First-principles data

LDA on r2SCAN+rVV10 geometries gives the 6-cation-layer α-Al2O3(11-20) slab (corundum, R-3c) in vacuum (indexing cell 4.8 Å × 4.8 Å × 13.0 Å, H2O uptake of 5 per 36 Å² per side) (remark: not checked against measurements; some molecules are loosely bound and turn easily; sensitive to the arrangement of H) an abs(E_vac(top face) − E_vac(bottom face)) of 0.00 eV.
r2SCAN+rVV10 predicts that an isolated slab with 8 metal-atom layers built from bulk P21/c ZrO2 in the (011) orientation (after adsorption of 3 HF per 38 Å² on each of the two surfaces) (remark: not checked against measurements; sensitive to the arrangement of H) has an abs(E_vac(top face) − E_vac(bottom face)) of 0.00 eV and an ionisation energy minus that of the adsorbate-free film (taken from the bulk valence band edge, mean of both sides) of 1.55 eV.
HSE06 on r2SCAN+rVV10 geometries gives a Pca2_1 Hf0.5Zr0.5O2 (010) slab in vacuum (2 cation layers) (polar along c, Hf and Zr ordered in alternate layers, after adsorption of 2 H2O on each face of the 27 Å² cell) (remark: not checked against measurements; sensitive to the arrangement of H) an abs(E_vac(top face) − E_vac(bottom face)) of 0.00 eV.
PBEsol on r2SCAN+rVV10 geometries gives a freestanding (110)-oriented tetragonal HfO2 (P42/nmc) thin film with a thickness of 4 cation layers (indexing cell 3.6 Å × 3.6 Å × 5.2 Å, H2O uptake of 2 per 26 Å² per side) (remark: not checked against measurements; sensitive to the arrangement of H) an abs(E_vac(top face) − E_vac(bottom face)) of 0.00 eV.
PBEsol on r2SCAN+rVV10 geometries gives a free-standing β-Ga2O3 (100) slab (C2/m phase) with 6 cation layers (Miller indices referred to a 12.2 × 3.0 × 5.8 Å cell, 2×1 surface cell, 2 HCl adsorbed per 35 Å² cell on each surface) (remark: not checked against measurements; sensitive to the arrangement of H) an abs(E_vac(top face) − E_vac(bottom face)) of 0.00 eV.
PBEsol on r2SCAN+rVV10 geometries predicts that a free-standing (101) film of 6 cation layers cut from rutile (P42/mnm) GeO2 (2×1 cell, with 2 HCl taken up on each face per 46 Å² cell) (remark: not checked against measurements; sensitive to the arrangement of H) has an abs(E_vac(top face) − E_vac(bottom face)) of 0.00 eV.
r2SCAN+rVV10 predicts that a freestanding anatase (I41/amd) TiO2 (101) slab with 4 cation layers (2×1 slab, coverage of 5 H2O per 39 Å² on each face) (remark: not checked against measurements; some molecules are loosely bound and turn easily; sensitive to the arrangement of H) has an abs(E_vac(top face) − E_vac(bottom face)) of 0.02 eV and an ionisation energy minus that of the adsorbate-free film (taken from the bulk valence band edge, mean of both sides) of -0.79 eV.
r2SCAN+rVV10 gives a free-standing (100) film of 8 cation layers cut from rock salt (Fm-3m) MgO (2×2 cell, with 2 × (O replaced by NH) on each face per 35 Å² cell) (remark: not checked against measurements; sensitive to the arrangement of H) an abs(E_vac(top face) − E_vac(bottom face)) of 0.00 eV and an ionisation energy minus that of the adsorbate-free film (taken from the bulk valence band edge, mean of both sides) of -0.26 eV.
r2SCAN+rVV10 gives a wurtzite ZnO (11-20) slab model (space group P63mc, 10 cation layers, no substrate) (after adsorption of 3 H2O per 29 Å² on each of the two surfaces) (remark: not checked against measurements; some molecules are loosely bound and turn easily; sensitive to the arrangement of H) an abs(E_vac(top face) − E_vac(bottom face)) of 0.01 eV and an ionisation energy minus that of the adsorbate-free film (taken from the bulk valence band edge, mean of both sides) of -0.86 eV.
r2SCAN+rVV10 predicts that a substrate-free cubic CeO2 film (Fm-3m fluorite phase, (110) orientation, 8 cation layers) (after adsorption of 4 H2O per 42 Å² on each of the two surfaces) (remark: not checked against measurements; sensitive to the arrangement of H) has an abs(E_vac(top face) − E_vac(bottom face)) of 0.00 eV and an ionisation energy minus that of the adsorbate-free film (taken from the bulk valence band edge, mean of both sides) of 1.16 eV.